First-principles data

crystal	system	theory	remark	percolation threshold energy for long-range hopping above the most stable site, charge state +1 [eV]
H at an interstitial site in amorphous In-Hf oxide (In:Hf = 5:1 at. ratio)	model 4 (155 atoms/cell)	HSE06	a learned potential made the glass; the activation energy is too high, to judge by measurements on In-Ga-Zn oxides	1.37
interstitial H in a non-crystalline In-Sn-Zn mixed oxide (In:Sn:Zn = 4:1:1 by moles of metal)	model 2 (150 atoms/cell)	HSE06	a learned potential made the glass; the activation energy is too high, to judge by measurements on In-Ga-Zn oxides	1.18